At the binary-encounter-Bethe (BEB) theory on Hartree-Fock orbitals with an ωB97M-V threshold level, gaseous V(O)Me2 (name: dimethyloxovanadium) (remark: not checked against measurements; Hartree-Fock's electronic state may differ from DFT's) shows a σ_max (total electron-impact ionization) of 10.8 Å² and an electron energy E_max at peak ionization cross section of 80 eV.
At the binary-encounter-Bethe (BEB) theory on Hartree-Fock orbitals with an ωB97M-V threshold level, gaseous GaH(OMe)2 (name: hydridodimethoxogallium) (remark: not checked against measurements) shows a σ_max (total electron-impact ionization) of 11.6 Å² and an electron energy E_max at peak ionization cross section of 86 eV.
According to binary-encounter-Bethe (BEB) theory on Hartree-Fock orbitals with an ωB97M-V threshold, gaseous SnH2Br2 (name: dibromodihydridotin) (remark: not checked against measurements) has a σ_max (total electron-impact ionization) of 12.5 Å² and an electron energy E_max at peak ionization cross section of 60 eV.
At the binary-encounter-Bethe (BEB) theory on Hartree-Fock orbitals with an ωB97M-V threshold level, gaseous TiCl3(NSi2H6) (name: trichloro(disilylamido)titanium) (remark: not checked against measurements; Hartree-Fock's electronic state may differ from DFT's) shows a σ_max (total electron-impact ionization) of 20.9 Å² and an electron energy E_max at peak ionization cross section of 72 eV.